First-principles data

HSE06 predicts that Y2SnTe4 (P1) (ordered variant in Cm) has an energy relative to the C2/m ordering of 5.234 meV atom⁻¹. HSE06+D3(BJ) predicts that Hf2ZrSnS8 (P1) (ordered variant in Cm) (remark: doubtful: it includes the strain energy of another functional's geometry) has an energy relative to the C2/m ordering of 2.532 meV atom⁻¹.